[DFT (r2SCAN)] hexagonal SiC [P6_3mc], Cu_i at the (0001) single Shockley SF (4,2), 6H polytype, Zhdanov notation read towards the Si face, charge state +1 (remark: not checked against measurements): segregation energy (on the lowest site in or beside the fault, negative if bound, from the side of the polar fault on which the guest's energy is lower) = -0.003 eV
[PBEsol on r²SCAN geometries] ZnO [P63mc], interstitial Cu at the inversion domain boundary of the type IDB* on (10-10), charge +1 (remark: not checked against measurements): segregation energy (on the lowest site in the fault, negative if bound) = -0.823 eV
[DFT (r2SCAN)] cubic Ta [Im-3m], niobium on the tantalum sublattice at the γ_us configuration for (110) slip by 1/2[1-11] (remark: not checked against measurements): segregation energy (on the site nearest the fault plane, negative if bound) = -0.015 eV, change in the fault energy per 1% of sites (estimated for a dilute random solution) = -0.6 mJ/m²
[DFT (r2SCAN)] Ru [P63/mmc], Se on Ru's site at the I2 stacking fault on (0001) (remark: not checked against measurements; the reference site may not be converged): segregation energy (on the site nearest the fault plane, negative if bound) = -0.775 eV